DFT results

Compound; Space group; System; Method; Remark; Result
tetragonal SrTiO3; I4/mcm; Os on Ti's site, net spin 0 μB at charge +4 and 1 μB at charge +3; r²SCAN; "the carrier changes its orbital on the way; depends on the cell's size; may include a distortion of the host itself; from an extrapolated curve; such barriers missed their lab check, and real ones can be far lower"; classical capture barrier from the configuration-coordinate curves (electron capture at charge +4) 0.57 eV
beta-Ga2O3; C2/m; Li on Ga's site, charge +1, at a 4-fold site of Ga, Cs symmetry, atom: the defect's Li, with 4 O as neighbours; PBEsol at r2SCAN's lattice; the ground state's spin is unsure; single-atom (Einstein) wavenumber (stiffest axis, with all other atoms held) 494 cm-1
clean Si(001)-2×1; -; "band of the Ge-B stretch of BH2 bonded to two Ge (the higher in wavenumber of 2 such; one mode per cell) at the reacting site after the step BH3(g) → BH2* + H* (at the two atoms of one dimer (bare Ge and bare Ge)), 2.4 nm² cell"; GGA-PBEsol; the product may have lower forms; mean length of the stretching bonds 1.978 Å
amorphous In-Ga-Zn-O (In:Ga:Zn = 2:1:3); -; "O atom (bonded to 2 In and 2 Zn; 2.96 Å from the defect) at interstitial H (charge +1; as a hydroxyl; nearest metals Zn at 2.4 Å, Zn at 2.4 Å, In at 2.5 Å, In at 2.6 Å and In at 2.7 Å)"; r²SCAN; "not checked against measurements; a learned potential made the glass; without the cell's charged background, about 0.2 eV higher per unit of positive charge; with the core hole its sign may differ"; "initial-state O 1s binding-energy shift (relative to its element's mean in the defect-free film) -0.02 eV; initial-state O 1s binding-energy shift (relative to the same atom without the defect) 0.04 eV"
a-HfO2 with F coverage of 6.7 nm⁻²; -; "surface F atom (bonded to 2 Hf, and to Hf of the adsorbate; 2.0 Å below the adsorbate-free surface's top heavy atom) beside intact adsorbed Hf(NMe2)4, adsorbed at an areal density of 0.84/nm²"; PBEsol ΔSCF on r2SCAN+rVV10 geometries; "its lab check passed, but had no case like this; one small patch, and a learned potential made the glass; the surface is metastable, as it has a lower form"; core-level F 1s binding energy (from the vacuum level of the adsorbate-free surface, calibrated to one measured line) 691.09 eV
zinc-blende CdTe; F-43m; F_{Te} center; r2SCAN+rVV10; -; "distance from the F atom to its nearest neighbour, Cd (charge +1) 2.21 Å; displacement of the F atom from the lattice site (charge +1) 0.89 Å; distance from the F atom to its nearest neighbour, Cd (charge -1) 2.23 Å; displacement of the F atom from the lattice site (charge -1) 1.22 Å"
non-crystalline In-Zn oxide of metal composition In:Zn = 1:3; -; "O atom (bonded to 2 In and 2 Zn; 3.06 Å from the defect) at an O vacancy (charge +2; the missing O was bonded to 4 Zn; nearest metals Zn at 1.9 Å, Zn at 2.1 Å, Zn at 2.4 Å, Zn at 2.9 Å and Zn at 2.9 Å)"; r²SCAN; "such values missed their lab check; a learned potential made the glass"; "quadrupole coupling C_Q of ¹⁷O -1.21 MHz; field-gradient asymmetry η 0.67"
zinc-blende GaAs; -; Se_{As}–Vac_{As} pair, N↑ − N↓ equivalent to 1 μB at q = -1 and 0 μB at q = -2, higher-lying local minimum at q = -1; r²SCAN; "one charge is never the lowest (negative U); the same atoms are lower as another defect; it has rearranged away from the named sites; such values missed their lab check"; "emission width at 0 K (electron capture at charge -1) 0.11 eV; emission width at 0 K (hole capture at charge -2) 0.08 eV"
4H-SiC; P63mc; Ta_{Si} center, 4H polytype, charge 0, spin 1/2, on the quasi-cubic site of Si, about C1 symmetry, nucleus: Ta with 5 C at 2.02 to 2.92 Å, part of the defect and with the most spin; DD-PBE0 on HSE06 geometries; "transition-metal guests' couplings missed their lab check; not fully relaxed; the orbital term is left out, and may be large; the isotropic part lacks core polarization"; axial ¹⁸¹Ta hyperfine coupling b (A∥ = a + 2b) -45.5 MHz
wurtzite AlN; P63mc; Hf_{Al}–Vac_{Al} pair, charge 0, spin 1, about Cs symmetry, nucleus: Al with 4 N at 1.87 to 1.89 Å, 1.89 Å from the atom with the most spin, mean of 2 alike; HSE; the isotropic part lacks core polarization; "principal ²⁷Al hyperfine value (smallest in size) -11.5 MHz; principal ²⁷Al hyperfine value (middle in size) -13.3 MHz; principal ²⁷Al hyperfine value (largest in size) -13.7 MHz"
the gas-phase abstraction Rh(C2H4)2(acac) + Cl → Rh(CH3C(O)CHC(CH2)O)(C2H4)2 + HCl; -; acac: acetylacetonate; ωB97X-D3(BJ); -; "C-H distance (reacting bond in the first reactant) 1.10 Å; C-H Mayer bond order (reacting bond in the first reactant) 0.96; Hirshfeld charge on the Rh in the first reactant 0.36 e; Hirshfeld charge on the C at the reaction site in the first reactant -0.12 e"
amorphous In-Ga-Zn-O (In:Ga:Zn = 5:1:3); -; "Zn atom (bonded to 4 O; 2.57 Å from the defect) at an O vacancy holding two H (charge +2; as one H on metal and a hydroxyl; the missing O was bonded to 2 In, 1 Ga and 1 Zn; nearest metals In at 2.2 Å, Zn at 2.2 Å, In at 2.3 Å, Ga at 2.3 Å and In at 3.4 Å)"; LAK on r2SCAN geometries; "such values missed their lab check; a learned potential made the glass"; quadrupole coupling C_Q of ⁶⁷Zn -14.3 MHz
Br adsorbed on clean InP(110), coverage 5.4 nm⁻²; -; 1.47 nm² slab cell; r2SCAN+rVV10; a rebuilt layer, which a real surface needn't reach; "mean Bader charge (added Br bonded to 1 In) -0.52 e; mean Br-In bond length (added Br bonded to 1 In) 2.483 Å"
wurtzite GaN; P63mc; Sc on Ga's site next to a vacancy of N, charge -1, spin 1, about Cs symmetry, nucleus: N with 4 Ga at 1.94 to 2.00 Å, 3.14 Å from the atom with the most spin; r2SCAN on HSE06 geometries; "the ground state is unsure; in a test radical the isotropic part was over 25% off the all-electron value"; "isotropic ¹⁴N hyperfine coupling a 22.1 MHz; axial ¹⁴N hyperfine coupling b (A∥ = a + 2b) 1.79 MHz"
amorphous In-Ga-Zn oxide (In:Ga:Zn = 5:1:6); -; "O atom (bonded to 1 In, 1 Ga and 1 Zn; 2.75 Å from the defect) at interstitial H (charge -1; as a hydroxyl; nearest metals Zn at 2.5 Å, Zn at 2.6 Å, Ga at 2.7 Å, In at 2.7 Å and In at 2.8 Å)"; r²SCAN; "not checked against measurements; a learned potential made the glass; it may ionize in a larger cell; metals trap two of the electrons, and in HSE06 such forms are almost never as stable as charge +1; includes a lasting rearrangement of the glass; without the cell's charged background, about 0.2 eV higher per unit of positive charge; with the core hole its sign may differ"; "initial-state O 1s binding-energy shift (relative to its element's mean in the defect-free film) 0.44 eV; initial-state O 1s binding-energy shift (relative to the same atom without the defect) 0.00 eV"
amorphous In-Ga-Zn-O (In:Ga:Zn = 2:1:2); -; "In atom (bonded to 5 O; 3.91 Å from the defect) at interstitial H (charge -1; as H on metal; nearest metals Zn at 1.7 Å, Zn at 1.7 Å, In at 3.2 Å, In at 3.2 Å and Zn at 3.5 Å)"; LAK on r2SCAN geometries; "such values missed their lab check, which had only other elements; a learned potential made the glass; usually not the lowest form at this charge"; quadrupole coupling C_Q of ¹¹⁵In 108 MHz
reaction Al(acac)Cl2* → Al(acac)Cl* + Cl* on Al-terminated Ni2Al3(10-11); -; acac: acetylacetonate; r2SCAN+rVV10//rev-vdW-DF2; this method puts whole depositions too far uphill; reaction energy (each species adsorbed separately) -0.18 eV
TiSi; Pnma; interstitial cobalt diffusion, a > c > b; optB86b-vdW on r2SCAN geometries; not checked against measurements; "migration barrier (along [010]) 1.73 eV; migration barrier (in all three dimensions) 2.01 eV; solution energy at the highest saddle (against bulk Co) 3.17 eV"
HCOOH adsorbed on fluorinated anatase TiO2(101), with 5.2 terminal F and 5.2 bridging F per nm²; -; molecular adsorption, coverage 0.86 nm⁻²; rev-vdW-DF2//r2SCAN+rVV10; not checked against measurements; adsorption energy (negative if bound) -0.37 eV
amorphous In-Ga-Zn-O (In:Ga:Zn = 1:1:2); -; "Zn atom (bonded to 4 O; 2.59 Å from the defect) at interstitial H (charge -1; as a hydroxyl; nearest metals Zn at 2.4 Å, Zn at 2.5 Å, Zn at 2.6 Å, Zn at 2.7 Å and In at 2.8 Å)"; r²SCAN; "not checked against measurements; a learned potential made the glass; it may ionize in a larger cell; metals trap two of the electrons, and in HSE06 such forms are almost never as stable as charge +1; without the cell's charged background, about 0.2 eV higher per unit of positive charge; with the core hole its sign may differ"; "initial-state Zn 1s binding-energy shift (relative to its element's mean in the defect-free film) 0.24 eV; initial-state Zn 1s binding-energy shift (relative to the same atom without the defect) 0.06 eV"
Mo3Al; Pm-3n; vacancy-mediated migration of lanthanum, substitutional on the Mo site, paired with V_Mo; PBEsol on r2SCAN geometries; "not checked against measurements; activation energies built on it missed their lab check"; "migration barrier (along [010]) 5.17 eV; upper bound on the migration barrier (in all three dimensions) 5.44 eV; top of the highest hop in which the guest moves (above the lowest guest-vacancy pair) 5.17 eV"
TiTaN2; I41/amd; vacancy-mediated migration of tin, ordered compound, not a random alloy, X_N–V_N pair (X = migrating atom); PBEsol on r2SCAN geometries; "not checked against measurements; activation energies built on it missed their lab check"; "migration barrier (along [010]) 2.47 eV; upper bound on the migration barrier (in all three dimensions) 2.56 eV; top of the highest hop in which the guest moves (above the lowest guest-vacancy pair) 1.29 eV"
Si3Ge (P-4m2) with Be on 6.25% of the Ge sites (7.5×10²⁰ cm⁻³); -; ordered alloy, periodic array of neutral dopants, at the undoped r2SCAN lattice, no spin-orbit coupling; TASK on r2SCAN geometries; the same calculation in HSE06 missed its lab check; "theoretical change in the band gap (undoped host with as many holes in jellium) 0.034 eV; optical effective mass (undoped host with as many holes in jellium) 0.346 m_e; unscreened plasma energy (undoped host with as many holes in jellium) 2.45 eV"
zinc-blende SiGe; -; B_{Si}–Vac_{Si} pair, atomically ordered alloy, net magnetization 2 μB/cell (q = -1), 1 μB/cell (q = -2); HSE; "the spin is unsure; the pair isn't bound at some charges; from an extrapolated curve; such barriers missed their lab check, and real ones can be far lower"; classical capture barrier from the configuration-coordinate curves (hole capture at charge -2) 0.47 eV
reaction Ru(acac)2(CO)2* + O* → Ru(acac)(CO)2* + CH3C(O)2CHC(CH3)O* on Ru(10-11); -; acac: acetylacetonate; optB88-vdW//rev-vdW-DF2; "the same calculation in rev-vdW-DF2 missed its lab check; the saddle is only one stage's, and another may be higher; the barrier may be far too high, as the path may not begin at the reactant's lowest pose; DFT didn't follow the whole path"; activation barrier from the separately adsorbed reactants 1.81 eV
(110)-oriented rutile GeO2 with a bare surface; -; reaction Ge(HCOO)2* + HCOOH(g) → Ge(HCOO)3* + H* (on O) at a top Ge atom (originally bonded to 5 O), 1.43 nm² slab cell; ωB97M-V//r2SCAN+rVV10; "not checked against measurements; a state may be metastable; sensitive to the slab's thickness"; reaction energy of the ligand's uptake -0.99 eV
V_O–2H complex near the interface of a-SiO2 on a-InGaZnO4; -; a-InGaZnO4 side of interface 2, d = 3.1 Å; HISS; "one site in one model; the glass itself may hold the carrier; the passivant doesn't stay bonded at the defect; an unsure charge correction; the same calculation in HSE06 missed its lab check"; transition level above valence band of amorphous InGaZnO4 (+4/+2) 2.80 eV
rhombohedral LaAlO3; R-3c; Co_{Al} center, spin magnetic moments of 3 and 2 μB in charge states -1 and -2, respectively; HSE; -; "transition level above valence band (-1/-2) 5.18 eV; transition level below conduction band (-1/-2) 0.29 eV"
α-quartz SiO2; P3221; interstitial B, net spin 0 μB at charge +1 and 1 μB at charge 0, in a metastable form at charge 0; HSE06 + one-dimensional multiphonon theory; "one charge is never the lowest (negative U); from an extrapolated curve; near or past the s-wave limit, so it only shows fast capture; such values missed their lab check badly, and real capture can be far faster"; "direct multiphonon capture cross-section at 300 K (electron capture at charge +1) 1.4e-13 cm²; direct multiphonon capture cross-section at 150 K (electron capture at charge +1) 2.5e-13 cm²; direct multiphonon capture cross-section at 450 K (electron capture at charge +1) 9.3e-14 cm²; direct multiphonon capture coefficient at 300 K (electron capture at charge +1) 2.3e-06 cm³/s; activation energy of the capture cross-section near 300 K (electron capture at charge +1) -0.02 eV"
wurtzite CdSe (P63mc) with In on 6.25% of the Cd sites (1.1×10²¹ cm⁻³); -; periodic array of neutral dopants, at the undoped r2SCAN+rVV10 lattice, no spin-orbit coupling; r²SCAN; "the same calculation in HSE06 missed its lab check; the Fermi level is uncertain"; "Fermi level above the valence band edge 2.335 eV; rise of the absorption edge 1.272 eV"
monoclinic ZrO2; P21/c; Nb on Zr's site next to a vacancy of O, in its lowest form at each charge; HSE; not checked against measurements; "lowest principal value of the elastic dipole (positive if it expands the crystal) (charge +1, Fermi level at the valence band top) -9.3 eV; middle principal value of the elastic dipole (positive if it expands the crystal) (charge +1, Fermi level at the valence band top) -8.0 eV; highest principal value of the elastic dipole (positive if it expands the crystal) (charge +1, Fermi level at the valence band top) -3.4 eV"
HfZrO4; Pc; La_{Hf} center, spin magnetic moments of 2 and 1 μB in charge states +1 and 0, respectively; r²SCAN; "the same atoms are lower as another defect; the host itself traps this carrier about as well; this method missed its lab check"; "transition level above valence band (+1/0) 0.05 eV; transition level below conduction band (+1/0) 4.42 eV"